Formula  Space group  System  Functional  Remark  ΔEf [eV]
tetragonal Ir2LaGe2  P4/nmm  neutral germanium vacancy (V_Ge) (5-fold site), 30-atom cell, μi = μi(pure element)  r2SCAN  -  3.55
triclinic Al2PdPt8  P-1  neutral platinum vacancy (V_Pt) (site 4 of 4), 33-atom cell, μi = μi(pure element)  HSE06  doubtful: it includes the strain energy of another functional's geometry  1.55
tetragonal In2YBa  P4/mmm  neutral indium vacancy (V_In), 32-atom cell, μi = μi(pure element)  r2SCAN  -  1.41
rhombohedral Zr3N2  R3m  neutral nitrogen vacancy (V_N) (site 1 of 2), supercell size: 35 atoms, chemical potential limit: N-rich  PBEsol  -  3.25
orthorhombic Ni5Pt6Mo  Cmmm  neutral platinum vacancy (V_Pt) (next to 2 Mo, 6 Ni and 4 Pt), 36-atom cell, μi = μi(pure element)  GAM  doubtful: it includes the strain energy of another functional's geometry  2.22
tetragonal MnSr2Si2O7  P-421m  neutral silicon vacancy (V_Si), 48-atom cell, μi = μi(pure element)  r2SCAN  -  9.90
Mg2Pb4S5Se  Pmm2  neutral S vacancy (site 2 of 5), 24-atom cell, from the pure elements  PBEsol  -  2.48
hexagonal SnZr3Te8  P63mc  neutral tellurium self-interstitial (Te_i), 24-atom cell, μi = μi(pure element)  PBEsol  -  -0.02
tetragonal NiLaSiN  P4/nmm  neutral silicon-on-nickel antisite defect (Si_Ni), 32-atom cell, μi = μi(pure element)  r2SCAN  -  0.50
tetragonal Tl5Te3  I4/mcm  neutral thallium vacancy (V_Tl) (6-fold site), supercell size: 32 atoms, chemical potential limit: Tl-rich  r2SCAN  -  1.28
tetragonal Ca4Sr3  I4/mmm  neutral strontium vacancy (V_Sr) (next to 6 Ca and 8 Sr), supercell size: 35 atoms, chemical potential limit: Ca-rich  PBEsol  -  0.97
HfTi3Si4  Pmc21  neutral Ti vacancy (site 1 of 2), 32-atom cell, from the pure elements  r2SCAN  -  3.51
tetragonal Zn2MgTe3  I-4m2  neutral tellurium vacancy (V_Te) (next to 4 Zn), 30-atom cell, μi = μi(pure element)  PBEsol  -  3.08
triclinic Pd4Zr3Sb4  P1  neutral zirconium self-interstitial (Zr_i), 33-atom cell, μi = μi(pure element)  HSE06  doubtful: it includes the strain energy of another functional's geometry  -1.48
tetragonal Pt9Zr2Y  P4/mmm  neutral platinum vacancy (V_Pt) (site 1 of 4), 24-atom cell, μi = μi(pure element)  vdW-DF3-opt1  doubtful: it includes the strain energy of another functional's geometry  2.10
hexagonal Sc10Ge3Te3  P-62m  neutral scandium vacancy (V_Sc) (next to 2 Ge, 10 Sc and 3 Te), 32-atom cell, μi = μi(pure element)  PBEsol  -  1.87